H-terminated Ge(110) (one H per surface Ge atom), etch step (*Ge)(*GeH)2GeCl + H2O(g) → (*Ge)(*GeH)GeCl(OH) + *GeH2 (H2O breaking the Ge-Ge chain bond), 1.36 nm² cell | HSE06-D3(BJ)//r2SCAN+rVV10 with a ωB97M-V cluster correction (remark: r2SCAN+rVV10 missed its lab check on barriers) | activation energy E_a with respect to the adsorbed reactant state: 2.65 eV | E_TS (relative to separated reactants): 2.43 eV | reverse barrier: 1.25 eV
O interstitial near the o-Hf0.5Zr0.5O2(100)/a-SiO2 interface, 0.4 Å into the orthorhombic Hf0.5Zr0.5O2 from interface 1, bonded to 1 Hf + 2 O at charge +2, bonded to 1 Hf + 1 Si + 1 Zr at charge -2 | TASK (remark: one site in one model; its depth differs with its charge; the same calculation in HSE06 missed its lab check) | E_t − E_V (+2/+1, o-Hf0.5Zr0.5O2): 0.13 eV
pristine (001) facet of monoclinic-phase ZrO2, ordered monolayer of the carboxylic acid C5H10O2 (R-COOH → RCOO* + H*, R = butyl, H* on a surface anion), 3.73 molecules per nm², 1 per cell | optB88-vdW on rev-vdW-DF2 geometries (remark: not checked against measurements; the surface may rebuild to a lower form; includes a rearrangement of the surface) | ΔE_rxn per molecule (vs uncoated surface + gas, negative if favourable): -2.72 eV
alpha-Al2O3 (R-3c, #167), substitutional Nb on the Al site (Nb_Al), charge +1, spin 1/2, about C1 symmetry, nucleus: Al with 6 O at 1.84 to 1.99 Å, 3.54 Å from the atom with the most spin | DD-PBE0 on HSE06 geometries (remark: the isotropic part lacks core polarization) | ²⁷Al isotropic hyperfine coupling constant: 18.1 MHz | ²⁷Al anisotropic hyperfine constant b (A∥ = a + 2b): 1.50 MHz
cubic diamond (C), defect pair of substitutional N and substitutional S (N_C–S_C), charge 0, spin 1/2, about Cs symmetry, nucleus: S with 3 C at 1.67 to 1.77 Å, part of the defect and with the most spin | r2SCAN on HSE06 geometries (remark: this charge is never the stable one; the isotropic part lacks core polarization) | isotropic ³³S hyperfine constant: 11.7 MHz | anisotropic ³³S hyperfine parameter b (A∥ = a + 2b): 20.8 MHz
amorphous In-Zn-O with In:Zn = 2:1, O atom (bonded to 3 In; 3.15 Å from the defect) at an O vacancy (charge +2; the missing O was bonded to 3 In; nearest metals In at 2.0 Å, In at 2.5 Å, In at 3.4 Å, In at 3.5 Å and In at 3.7 Å) | r²SCAN (remark: such values missed their lab check; a learned potential made the glass) | oxygen-17 quadrupolar coupling C_Q: 5.33 MHz | quadrupole asymmetry parameter η: 0.57
amorphous InGaZnO_x (In/Ga/Zn molar ratio 2/1/1), O atom (bonded to 2 Ga and 1 Zn; 3.43 Å from the defect) at interstitial H (charge +1; as a hydroxyl; nearest metals Ga at 2.4 Å, Ga at 2.6 Å, Ga at 2.8 Å, In at 3.1 Å and Zn at 3.1 Å) | r²SCAN (remark: not checked against measurements; a learned potential made the glass; without the cell's charged background, about 0.2 eV higher per unit of positive charge; with the core hole its sign may differ) | O 1s XPS binding energy shift (initial-state approximation) referenced to the mean of all O sites in the defect-free film: -0.17 eV | O 1s binding energy shift in the initial-state approximation, relative to the same atom without the defect: -0.01 eV
alpha-quartz GeO2, defect pair of substitutional F on the O site and the H interstitial (F_O–H_i), charge +1, spin 1/2, about C1 symmetry, nucleus: O with 2 Ge at 1.75 to 1.76 Å, 1.76 Å from the atom with the most spin | r2SCAN on HSE06 geometries (remark: this charge is never the stable one; in a test radical the isotropic part was over 25% off the all-electron value) | Fermi contact hyperfine coupling a_iso of ¹⁷O: -45.3 MHz | axial component of the ¹⁷O hyperfine tensor, (A∥ − A_iso)/2: -20.0 MHz
P_i in amorphous WSi2, relaxed from the largest voids, mean over sites | PBEsol on r2SCAN geometries (remark: the same calculation in r2SCAN missed its lab check; a learned potential made the glass; single hops understate the barrier to diffusion) | lowest single-hop migration barrier: 1.08 eV | solution energy at the saddle point of the lowest-barrier hop, relative to bulk P: 0.98 eV
CH3CH(CH2)CH3* → CH3C(CH2)CH3* + H* on η2-CuAl(001) (Al/Cu-terminated, axis convention b < c < a) | RPBE//rev-vdW-DF2 (remark: the barrier may be too low, as DFT didn't follow the whole path) | forward barrier E_a,fwd, referenced to the adsorbed reactant: 1.05 eV
hydroxylated m-HfO2(-111) with 2.3 terminal OH, 2.3 bridging OH and 2.3 H2O per nm², surface O atom (bonded to 3 Hf, and to Hf of the adsorbate; 1.2 Å below the adsorbate-free surface's top heavy atom) beside intact adsorbed HfCl4, coverage 0.76 per nm² | r2SCAN ΔSCF on r2SCAN+rVV10 geometries (remark: its lab check passed, but had no case like this; a bond of the surface opens) | O 1s core-level binding energy (CLBE, from the surface's pre-adsorption vacuum level, aligned to one measured peak): 535.32 eV | O 1s binding energy shift relative to the substrate peak: 0.58 eV | O 1s XPS shift due to initial-state effects, measured from the substrate's own peak: 0.64 eV | O 1s core-level shift from the substrate line (final-state part only): -0.06 eV
amorphous InGaZnO_x (In/Ga/Zn molar ratio 1/3/2), Ga atom (bonded to 4 O; 3.63 Å from the defect) at an O vacancy (charge 0; the missing O was bonded to 1 In and 2 Zn; nearest metals Zn at 1.8 Å, In at 1.8 Å, Zn at 1.8 Å, In at 3.4 Å and In at 3.4 Å) | LAK on r2SCAN geometries (remark: such values missed their lab check; a learned potential made the glass) | ⁷¹Ga quadrupole coupling C_Q (eQV_zz/h): 19.6 MHz